| formula | symmetry | theory | atomic volume [Å3/atom] |
|---|---|---|---|
| CoRhTe₆Zr | Pm, no. 6 | r²SCAN+rVV10 | 26.0 |